First-principles data

Hf-Co-Ga compound HfCoGa [No. 189], (11-21) facet | r²SCAN (remark: on the HfCo side of (11−21), with the saddle 0.37 eV below the gas) | dissociative adsorption barrier of gas-phase N2 (r2SCAN) 0.00 eV
La12AlGe8Si3(001) surface [No. 38] | r²SCAN (remark: on the second side of (001), with the saddle 0.96 eV below the gas) | dissociative adsorption barrier of gas-phase N2 (r2SCAN) 0.00 eV